Simulation summary

Ga2AuPd (P4/mmm, no. 123); HSE06; bulk modulus: 125 GPa
CdSiAs2 (cadmium silicon arsenide) (Amm2, no. 38); LDA; density of states within about 0.4 eV of the Fermi level: 0.263 states/eV per atom
MnMg2IBr5 (Cm, no. 8), magnetic moments reversed on every other (001) plane; PBEsol0; net moment: 0.00 μB/atom
W2B (ditungsten boride) (I4/mcm, no. 140), +1.8% shear deformation between [001] and [100]; rev-vdW-DF2; density of states within about 0.2 eV of the Fermi level: 0.573 states/eV per atom
AlB4N5 (I-4, no. 82), +1.5% strain applied along the [001] axis; DD-r2SCANH; theoretical band gap: 5.97 eV
PbFeCu (P4/nmm, no. 129); PET-OMat-S (machine-learned potential); elastic constant C44: 36.26 GPa; Poisson's ratio (Hill average): 0.329
MnAl (Pm-3m), +2.4% biaxial strain in the (001) plane; LDA; volume: 12.1 Å³/atom
Cu4O3 (I41/amd), -2.4% biaxial strain in the (110) plane; CHGNet 0.3.0 (machine-learned potential); energy relative to the unstrained cell: 2.674 meV/atom; mean in-plane stress, positive in tension: -1.378 GPa
Fe2RhNiMg4Sb4 (I222, no. 23); HISS; density of states within about 0.4 eV of the Fermi level: 0.199 states/eV per atom; spin polarisation near the Fermi level: 14.33 %; largest spin moment on one atom: 3.197 μB
Cr2TaBC (Pmc21, no. 26), lattice fixed to that of TaMo2BC; HSE06; net moment: 0.54 μB/atom
Au9MnNb2 (P4/mmm, no. 123); PBEsol+DMFT; largest lasting moment of a d shell in the paramagnet: 3.821 μB; largest instantaneous moment of a d shell: 3.882 μB
HfTaSi4C6 (Cm); GGA-PBEsol; energy of formation: 0.00 eV/atom
C5FeO5 (C2/c, no. 15), ε_biax = -1.2% in the (100) plane; r2SCAN+D3(BJ); energy relative to the unstrained cell: 0.273 meV/atom; mean in-plane stress, positive in tension: -0.254 GPa
Pt5Rh3 (I-4m2, no. 119); GGA-PBEsol; energy of formation: -0.02 eV/atom
CoAlF6 (R-3, no. 148); HSE06; largest spin moment on one atom: 3.356 μB
Al5N4As (R-3m); r²SCAN; bulk modulus: 170 GPa